Relaxed structures from a DFT study of interstitial Ni at the threading edge (a-type) dislocation in GaN (P63mc)

They can include metastable forms and reference structures, such as a clean host or a free molecule. Learned potentials proposed many of the starting structures, and made any amorphous part.

The defect in the dipole's cell (Ga340N340Ni), relaxed in r2SCAN:
681
Lattice="27.1075 0 -0.0001 1.6682 27.6389 -0.0003 0 0 10.3674" pbc="T T T"
Ga 16.167 0.222 0.009
Ga 19.527 0.179 0.005
Ga 22.932 0.305 0.001
Ga 12.755 0.435 0.013
Ga 2.597 0.606 0.001
Ga 5.979 0.716 0.004
Ga 9.345 0.651 0.009
Ga 17.871 2.909 0.002
Ga 14.538 3.007 0.005
Ga 11.136 3.221 0.005
Ga 7.676 3.451 0.003
Ga 16.289 5.67 -0.001
Ga 18.018 8.397 -0.001
Ga 14.918 8.496 0.002
Ga 11.89 8.69 0.003
Ga 16.541 11.236 0
Ga 13.542 11.434 0
Ga 15.094 14.18 -0.001
Ga 12.128 14.432 0.001
Ga 9.111 14.606 0
Ga 13.673 17.164 0.006
Ga 10.649 17.336 0.006
Ga 7.577 17.406 0.001
Ga 15.319 19.894 0.007
Ga 12.262 20.063 0.014
Ga 6.019 20.167 0.001
Ga 9.153 20.156 0.007
Ga 14.11 22.728 0.015
Ga 7.618 22.913 0.003
Ga 10.855 22.865 0.01
Ga 19.49 25.045 0.022
Ga 23.025 25.233 -0.001
Ga 16.031 25.284 0.024
Ga 12.629 25.511 0.015
Ga 5.986 25.618 0.002
Ga 9.297 25.622 0.007
Ga 18.264 19.633 0.075
Ga 17.459 22.454 0.115
N 21.029 19.448 1.822
N 18.017 8.403 1.948
N 21.15 8.389 1.945
N 14.916 8.509 1.949
N 24.285 8.467 1.943
N 27.387 8.626 1.94
N 11.887 8.711 1.945
N 3.29 8.847 1.928
N 9.051 9.107 1.902
N 6.106 9.218 1.884
N 19.6 11.168 1.935
N 22.664 11.206 1.933
N 16.551 11.253 1.94
N 25.702 11.36 1.934
N 13.555 11.456 1.942
N 1.591 11.579 1.932
N 10.625 11.751 1.929
N 4.531 11.851 1.918
N 7.596 11.921 1.92
N 21.119 13.943 1.919
N 18.091 13.981 1.927
N 24.125 14.093 1.923
N 15.112 14.201 1.939
N 27.108 14.322 1.93
N 2.987 14.544 1.93
N 12.148 14.455 1.939
N 9.122 14.624 1.935
N 6.043 14.652 1.932
N 19.603 16.669 1.891
N 22.574 16.8 1.901
N 16.654 16.93 1.931
N 25.531 17.065 1.923
N 13.682 17.183 1.946
N 1.429 17.264 1.932
N 4.488 17.386 1.937
N 7.578 17.417 1.942
N 10.656 17.35 1.945
N 23.889 19.798 1.913
N 15.288 19.905 1.943
N 26.909 19.977 1.93
N 2.89 20.104 1.94
N 6.017 20.169 1.946
N 21.805 22.453 1.884
N 25.02 22.617 1.926
N 28.25 22.758 1.943
N 19.529 0.144 1.973
N 16.174 0.19 1.98
N 22.927 0.265 1.963
N 12.757 0.406 1.979
N 26.318 0.417 1.959
N 2.597 0.576 1.964
N 9.345 0.63 1.978
N 5.98 0.696 1.973
N 17.871 2.887 1.967
N 21.185 2.892 1.962
N 14.541 2.981 1.972
N 24.537 2.998 1.959
N 0.805 3.143 1.96
N 11.138 3.191 1.975
N 4.218 3.32 1.967
N 7.677 3.44 1.984
N 19.542 5.615 1.957
N 16.285 5.66 1.962
N 22.803 5.651 1.955
N 12.991 5.793 1.968
N 26.095 5.765 1.954
N 2.318 5.931 1.958
N 9.594 6.063 1.979
N 5.739 6.204 1.969
N 18.252 19.667 1.995
N 12.249 20.073 1.955
N 9.148 20.161 1.951
N 14.066 22.726 1.968
N 4.381 22.866 1.951
N 7.613 22.905 1.958
N 10.839 22.859 1.963
N 19.518 24.997 1.993
N 23.008 25.171 1.962
N 16.023 25.263 1.989
N 26.409 25.339 1.954
N 2.654 25.488 1.956
N 12.624 25.491 1.978
N 5.984 25.599 1.963
N 9.294 25.605 1.97
N 17.336 22.448 2.079
Ga 20.656 21.132 2.545
Ga 19.525 2.003 2.595
Ga 16.191 2.051 2.599
Ga 22.885 2.103 2.593
Ga 26.258 2.248 2.592
Ga 12.8 2.251 2.603
Ga 2.547 2.413 2.595
Ga 9.371 2.485 2.605
Ga 5.964 2.555 2.6
Ga 17.902 4.733 2.594
Ga 21.178 4.737 2.591
Ga 14.609 4.826 2.597
Ga 24.476 4.834 2.589
Ga 0.695 4.974 2.589
Ga 11.242 5.029 2.603
Ga 4.097 5.158 2.594
Ga 7.72 5.297 2.64
Ga 16.429 7.501 2.595
Ga 19.577 7.456 2.592
Ga 22.74 7.492 2.589
Ga 13.321 7.624 2.598
Ga 25.892 7.598 2.589
Ga 1.883 7.746 2.589
Ga 10.291 7.836 2.601
Ga 4.871 7.95 2.589
Ga 18.051 10.238 2.591
Ga 21.142 10.223 2.588
Ga 14.991 10.348 2.595
Ga 24.228 10.302 2.587
Ga 27.273 10.463 2.586
Ga 11.99 10.555 2.593
Ga 3.158 10.678 2.583
Ga 9.068 10.911 2.592
Ga 6.076 10.994 2.585
Ga 19.595 12.991 2.584
Ga 22.66 13.03 2.581
Ga 16.543 13.082 2.59
Ga 25.683 13.195 2.582
Ga 13.554 13.298 2.591
Ga 1.563 13.416 2.582
Ga 10.591 13.569 2.594
Ga 4.54 13.654 2.588
Ga 7.576 13.718 2.591
Ga 21.116 15.748 2.575
Ga 18.061 15.792 2.581
Ga 24.126 15.915 2.576
Ga 15.096 16.039 2.59
Ga 27.095 16.16 2.579
Ga 12.124 16.284 2.596
Ga 2.99 16.365 2.586
Ga 9.101 16.441 2.595
Ga 6.04 16.467 2.591
Ga 19.554 18.44 2.576
Ga 22.558 18.595 2.577
Ga 16.687 18.769 2.584
Ga 25.465 18.899 2.577
Ga 13.723 19.018 2.6
Ga 1.382 19.093 2.584
Ga 4.47 19.213 2.589
Ga 7.58 19.243 2.594
Ga 10.676 19.179 2.598
Ga 23.539 21.595 2.594
Ga 15.608 21.711 2.606
Ga 26.688 21.796 2.58
Ga 2.791 21.931 2.584
Ga 12.414 21.9 2.599
Ga 6.006 21.999 2.59
Ga 9.212 21.991 2.595
Ga 17.672 24.267 2.635
Ga 21.329 24.258 2.604
Ga 24.771 24.432 2.586
Ga 14.262 24.547 2.605
Ga 28.127 24.583 2.585
Ga 4.343 24.699 2.589
Ga 7.637 24.74 2.594
Ga 10.929 24.693 2.6
Ga 19.51 26.897 2.601
Ga 22.93 27.012 2.596
Ga 16.086 27.104 2.605
Ga 26.33 27.167 2.591
Ga 2.606 27.32 2.591
Ga 12.674 27.333 2.603
Ga 5.976 27.441 2.594
Ga 9.315 27.451 2.599
Ga 7.545 8.411 2.719
Ni 18.459 21.336 3.301
N 20.302 21.171 4.396
N 21.18 4.753 4.548
N 24.472 4.852 4.545
N 0.686 4.995 4.547
N 16.435 7.497 4.541
N 19.579 7.457 4.539
N 22.738 7.493 4.536
N 13.333 7.613 4.539
N 25.881 7.596 4.532
N 1.857 7.734 4.526
N 10.314 7.811 4.531
N 4.828 7.922 4.515
N 7.53 8.122 4.519
N 18.046 10.226 4.533
N 21.143 10.215 4.529
N 14.981 10.328 4.535
N 24.231 10.291 4.527
N 27.275 10.447 4.526
N 11.975 10.531 4.534
N 3.161 10.661 4.521
N 9.047 10.861 4.513
N 6.085 10.957 4.5
N 19.59 12.975 4.521
N 22.666 13.016 4.517
N 16.524 13.057 4.527
N 25.692 13.179 4.521
N 13.53 13.27 4.533
N 1.575 13.396 4.524
N 10.57 13.54 4.527
N 4.551 13.633 4.518
N 7.571 13.696 4.519
N 21.114 15.731 4.5
N 18.039 15.761 4.511
N 24.123 15.907 4.509
N 15.069 16.005 4.531
N 27.1 16.142 4.521
N 2.997 16.349 4.525
N 12.104 16.26 4.535
N 9.091 16.424 4.532
N 6.04 16.453 4.528
N 19.554 18.403 4.478
N 22.493 18.608 4.482
N 16.629 18.711 4.52
N 25.438 18.885 4.515
N 13.705 18.998 4.545
N 1.373 19.083 4.529
N 4.467 19.205 4.535
N 7.576 19.235 4.539
N 10.668 19.167 4.543
N 23.403 21.596 4.529
N 26.647 21.798 4.538
N 2.779 21.936 4.542
N 6.002 22.004 4.546
N 24.748 24.443 4.548
N 28.118 24.601 4.547
N 19.528 2.027 4.559
N 16.187 2.078 4.565
N 22.885 2.128 4.552
N 12.795 2.284 4.568
N 26.255 2.276 4.551
N 2.545 2.443 4.557
N 9.366 2.51 4.574
N 5.965 2.576 4.57
N 17.905 4.747 4.553
N 14.612 4.845 4.557
N 11.242 5.055 4.566
N 4.09 5.182 4.557
N 7.701 5.311 4.595
N 15.579 21.713 4.576
N 12.41 21.903 4.56
N 9.211 21.994 4.552
N 21.299 24.258 4.556
N 17.68 24.353 4.603
N 14.26 24.576 4.576
N 4.341 24.716 4.551
N 10.929 24.711 4.564
N 7.638 24.756 4.556
N 19.507 26.931 4.574
N 22.924 27.032 4.558
N 16.079 27.146 4.574
N 26.325 27.194 4.552
N 2.605 27.348 4.553
N 12.67 27.363 4.57
N 5.977 27.465 4.559
N 9.314 27.473 4.565
Ga 18.209 19.597 5.102
Ga 17.342 22.478 5.144
Ga 16.165 0.225 5.194
Ga 19.53 0.175 5.186
Ga 22.924 0.293 5.184
Ga 12.75 0.442 5.196
Ga 26.315 0.448 5.183
Ga 2.596 0.606 5.184
Ga 5.977 0.717 5.188
Ga 9.342 0.653 5.192
Ga 17.871 2.908 5.186
Ga 21.188 2.917 5.182
Ga 14.537 3.009 5.188
Ga 24.536 3.025 5.18
Ga 0.802 3.174 5.18
Ga 11.134 3.224 5.189
Ga 4.217 3.356 5.181
Ga 7.675 3.451 5.187
Ga 19.545 5.625 5.181
Ga 16.289 5.669 5.183
Ga 22.803 5.664 5.177
Ga 12.996 5.804 5.181
Ga 26.089 5.777 5.174
Ga 2.311 5.943 5.168
Ga 9.59 6.08 5.176
Ga 5.752 6.245 5.165
Ga 18.018 8.397 5.183
Ga 21.151 8.387 5.179
Ga 14.917 8.495 5.186
Ga 24.284 8.461 5.177
Ga 27.379 8.612 5.177
Ga 11.89 8.689 5.187
Ga 3.276 8.826 5.175
Ga 9.01 9.049 5.17
Ga 6.121 9.166 5.157
Ga 16.541 11.234 5.184
Ga 19.598 11.156 5.179
Ga 22.669 11.195 5.176
Ga 25.708 11.345 5.175
Ga 13.541 11.431 5.184
Ga 1.596 11.558 5.174
Ga 10.6 11.721 5.18
Ga 4.544 11.824 5.173
Ga 7.589 11.896 5.176
Ga 21.119 13.93 5.172
Ga 18.076 13.958 5.179
Ga 24.131 14.081 5.17
Ga 15.091 14.173 5.182
Ga 27.12 14.301 5.172
Ga 12.126 14.43 5.185
Ga 2.999 14.523 5.177
Ga 6.044 14.636 5.18
Ga 9.109 14.606 5.183
Ga 19.584 16.649 5.174
Ga 22.56 16.8 5.163
Ga 16.634 16.892 5.182
Ga 25.531 17.046 5.169
Ga 1.433 17.246 5.176
Ga 13.666 17.16 5.188
Ga 10.644 17.335 5.189
Ga 4.49 17.375 5.181
Ga 7.574 17.406 5.185
Ga 20.941 19.492 5.214
Ga 23.842 19.778 5.164
Ga 15.283 19.885 5.204
Ga 26.885 19.963 5.175
Ga 2.881 20.098 5.18
Ga 12.246 20.064 5.195
Ga 6.014 20.167 5.185
Ga 9.145 20.156 5.19
Ga 21.587 22.403 5.232
Ga 24.95 22.609 5.186
Ga 14.063 22.741 5.207
Ga 28.228 22.766 5.178
Ga 4.375 22.876 5.182
Ga 7.612 22.914 5.188
Ga 10.839 22.868 5.194
Ga 19.502 25.054 5.205
Ga 22.987 25.184 5.192
Ga 16.014 25.304 5.214
Ga 26.397 25.361 5.181
Ga 2.651 25.512 5.182
Ga 12.622 25.517 5.197
Ga 5.984 25.618 5.185
Ga 9.294 25.624 5.191
N 18.22 19.618 7.032
N 22.93 0.274 7.146
N 26.316 0.416 7.144
N 2.596 0.575 7.148
N 21.185 2.895 7.146
N 24.539 3.001 7.142
N 0.805 3.143 7.143
N 19.541 5.616 7.141
N 16.284 5.661 7.145
N 22.803 5.652 7.138
N 26.095 5.766 7.138
N 2.318 5.931 7.142
N 18.017 8.402 7.131
N 21.15 8.39 7.128
N 14.915 8.508 7.133
N 24.285 8.467 7.126
N 27.387 8.626 7.123
N 11.887 8.711 7.128
N 3.29 8.847 7.112
N 9.051 9.107 7.086
N 6.107 9.218 7.068
N 19.599 11.168 7.119
N 22.664 11.206 7.117
N 16.55 11.252 7.124
N 25.703 11.359 7.117
N 13.554 11.455 7.126
N 1.591 11.579 7.115
N 10.625 11.752 7.113
N 4.532 11.851 7.102
N 7.596 11.921 7.103
N 21.117 13.942 7.104
N 18.087 13.978 7.111
N 24.127 14.09 7.107
N 15.111 14.2 7.123
N 27.11 14.323 7.114
N 2.987 14.544 7.113
N 12.148 14.456 7.123
N 9.123 14.624 7.119
N 6.043 14.652 7.115
N 19.589 16.666 7.09
N 22.579 16.792 7.088
N 16.65 16.925 7.118
N 25.533 17.068 7.109
N 13.684 17.186 7.129
N 1.431 17.264 7.116
N 4.489 17.386 7.121
N 7.578 17.417 7.125
N 10.656 17.352 7.129
N 21.008 19.521 7.083
N 23.887 19.805 7.093
N 15.3 19.908 7.144
N 26.905 19.974 7.113
N 2.889 20.103 7.123
N 12.253 20.076 7.138
N 6.018 20.169 7.13
N 9.149 20.161 7.135
N 17.385 22.488 7.12
N 21.719 22.452 7.114
N 24.974 22.595 7.135
N 28.237 22.753 7.131
N 4.378 22.864 7.136
N 7.614 22.904 7.142
N 10.846 22.859 7.149
N 26.404 25.335 7.14
N 2.652 25.486 7.141
N 5.984 25.598 7.147
N 16.174 0.193 7.165
N 19.529 0.152 7.156
N 12.758 0.404 7.163
N 9.346 0.629 7.162
N 5.98 0.695 7.157
N 17.87 2.889 7.15
N 14.54 2.982 7.155
N 11.138 3.191 7.159
N 4.218 3.319 7.151
N 7.678 3.44 7.168
N 12.99 5.793 7.152
N 9.594 6.062 7.163
N 5.739 6.204 7.153
N 14.086 22.728 7.163
N 19.514 25.01 7.181
N 23.014 25.194 7.152
N 16.028 25.259 7.18
N 12.626 25.491 7.161
N 9.295 25.605 7.153
Ga 21.117 15.755 7.747
Ga 24.126 15.919 7.748
Ga 19.621 18.479 7.698
Ga 22.501 18.633 7.692
Ga 23.339 21.6 7.686
Ga 26.65 21.793 7.747
Ga 21.34 24.188 7.74
Ga 19.525 2.007 7.777
Ga 16.191 2.052 7.782
Ga 22.887 2.108 7.774
Ga 12.801 2.25 7.787
Ga 26.258 2.247 7.775
Ga 2.546 2.413 7.778
Ga 9.371 2.485 7.789
Ga 5.964 2.554 7.784
Ga 17.902 4.734 7.777
Ga 21.178 4.739 7.774
Ga 14.609 4.827 7.78
Ga 24.477 4.835 7.773
Ga 0.696 4.974 7.772
Ga 11.242 5.028 7.787
Ga 4.097 5.157 7.777
Ga 7.72 5.297 7.824
Ga 16.429 7.501 7.779
Ga 19.577 7.457 7.775
Ga 22.74 7.492 7.773
Ga 13.32 7.623 7.782
Ga 25.893 7.599 7.772
Ga 1.883 7.746 7.773
Ga 10.291 7.836 7.785
Ga 4.872 7.95 7.772
Ga 18.05 10.237 7.775
Ga 21.142 10.224 7.771
Ga 14.99 10.347 7.778
Ga 24.228 10.303 7.77
Ga 27.273 10.463 7.769
Ga 11.989 10.555 7.777
Ga 3.158 10.678 7.767
Ga 9.068 10.911 7.776
Ga 6.076 10.994 7.769
Ga 19.594 12.991 7.766
Ga 22.66 13.032 7.762
Ga 16.542 13.079 7.773
Ga 25.684 13.194 7.763
Ga 13.553 13.297 7.776
Ga 1.563 13.417 7.766
Ga 10.592 13.569 7.777
Ga 4.541 13.655 7.771
Ga 7.577 13.719 7.775
Ga 18.06 15.789 7.766
Ga 15.092 16.035 7.776
Ga 27.095 16.163 7.761
Ga 12.125 16.286 7.78
Ga 2.991 16.366 7.769
Ga 9.102 16.442 7.779
Ga 6.04 16.468 7.774
Ga 16.685 18.746 7.779
Ga 25.444 18.911 7.752
Ga 13.724 19.02 7.788
Ga 1.377 19.095 7.764
Ga 4.469 19.213 7.772
Ga 7.581 19.243 7.777
Ga 10.678 19.18 7.783
Ga 15.627 21.72 7.795
Ga 2.783 21.93 7.765
Ga 12.422 21.899 7.789
Ga 6.004 21.999 7.773
Ga 9.215 21.991 7.78
Ga 17.696 24.296 7.803
Ga 24.751 24.417 7.751
Ga 14.263 24.554 7.797
Ga 28.121 24.579 7.765
Ga 4.342 24.697 7.772
Ga 7.637 24.74 7.778
Ga 10.93 24.693 7.785
Ga 19.518 26.898 7.782
Ga 22.931 27.017 7.767
Ga 16.09 27.106 7.792
Ga 26.326 27.163 7.77
Ga 2.605 27.318 7.774
Ga 12.675 27.332 7.788
Ga 5.976 27.441 7.777
Ga 9.315 27.45 7.783
Ga 7.545 8.411 7.902
Ga 18.64 21.253 7.896
N 19.536 18.417 9.636
N 22.569 18.569 9.64
N 19.527 2.028 9.743
N 16.189 2.075 9.749
N 22.886 2.134 9.736
N 26.256 2.277 9.734
N 2.545 2.443 9.741
N 17.904 4.747 9.736
N 14.613 4.844 9.741
N 21.179 4.754 9.732
N 24.473 4.854 9.729
N 0.686 4.995 9.73
N 4.09 5.182 9.741
N 16.435 7.497 9.725
N 19.579 7.457 9.723
N 22.738 7.493 9.719
N 13.334 7.613 9.723
N 25.882 7.596 9.715
N 1.858 7.733 9.71
N 10.315 7.811 9.715
N 4.829 7.922 9.698
N 7.531 8.122 9.703
N 18.046 10.226 9.716
N 21.143 10.215 9.713
N 14.981 10.329 9.719
N 24.232 10.29 9.711
N 27.278 10.444 9.71
N 11.976 10.532 9.718
N 3.162 10.66 9.705
N 9.048 10.862 9.697
N 6.086 10.957 9.684
N 19.589 12.976 9.704
N 22.669 13.014 9.701
N 16.524 13.059 9.711
N 25.699 13.172 9.703
N 13.534 13.274 9.717
N 1.578 13.395 9.707
N 10.572 13.542 9.711
N 4.553 13.633 9.702
N 7.572 13.696 9.703
N 21.121 15.728 9.682
N 18.037 15.764 9.695
N 24.149 15.889 9.688
N 15.079 16.015 9.715
N 27.109 16.141 9.704
N 3.002 16.348 9.709
N 12.111 16.264 9.719
N 9.095 16.425 9.716
N 6.044 16.453 9.712
N 16.704 18.744 9.716
N 25.453 18.888 9.7
N 13.729 19.003 9.728
N 1.381 19.082 9.711
N 4.472 19.205 9.718
N 7.582 19.236 9.723
N 10.68 19.168 9.727
N 23.398 21.58 9.691
N 26.654 21.793 9.714
N 2.782 21.935 9.724
N 12.436 21.901 9.745
N 6.006 22.004 9.73
N 9.221 21.994 9.736
N 21.32 24.258 9.734
N 24.752 24.444 9.729
N 28.119 24.601 9.73
N 4.343 24.716 9.734
N 10.934 24.708 9.748
N 7.64 24.755 9.74
N 22.926 27.052 9.739
N 26.325 27.196 9.734
N 2.605 27.348 9.736
N 5.978 27.464 9.743
N 9.316 27.471 9.749
N 12.798 2.28 9.752
N 9.368 2.509 9.758
N 5.965 2.575 9.754
N 11.243 5.054 9.75
N 7.702 5.31 9.778
N 18.867 21.332 9.751
N 15.678 21.727 9.759
N 17.698 24.306 9.788
N 14.27 24.572 9.761
N 19.514 26.921 9.759
N 16.087 27.134 9.759
N 12.673 27.358 9.754
Ga 5.752 6.245 10.348
Ga 6.122 9.166 10.34
Ga 19.583 16.635 10.341
Ga 22.594 16.748 10.34
Ga 25.544 17.044 10.349
Ga 21.008 19.239 10.342
Ga 23.871 19.769 10.346
Ga 24.993 22.615 10.338
Ga 26.318 0.45 10.366
Ga 21.187 2.918 10.366
Ga 24.538 3.028 10.364
Ga 0.803 3.174 10.364
Ga 4.218 3.355 10.364
Ga 19.544 5.626 10.365
Ga 22.803 5.665 10.361
Ga 12.996 5.804 10.364
Ga 26.09 5.778 10.358
Ga 2.311 5.942 10.352
Ga 9.59 6.08 10.359
Ga 21.151 8.386 10.363
Ga 24.284 8.461 10.361
Ga 27.38 8.611 10.36
Ga 3.277 8.825 10.358
Ga 9.011 9.049 10.354
Ga 19.597 11.156 10.363
Ga 22.669 11.193 10.359
Ga 25.711 11.341 10.359
Ga 1.598 11.557 10.358
Ga 10.601 11.722 10.364
Ga 4.545 11.824 10.357
Ga 7.59 11.896 10.36
Ga 21.121 13.923 10.355
Ga 18.076 13.958 10.363
Ga 24.141 14.066 10.354
Ga 27.123 14.3 10.355
Ga 3.001 14.523 10.36
Ga 6.046 14.636 10.363
Ga 16.642 16.915 10.364
Ga 1.44 17.246 10.36
Ga 4.494 17.375 10.365
Ga 26.9 19.961 10.357
Ga 2.888 20.098 10.363
Ga 21.878 22.555 10.35
Ga 28.236 22.767 10.357
Ga 4.379 22.876 10.365
Ga 26.406 25.366 10.362
Ga 2.653 25.513 10.365
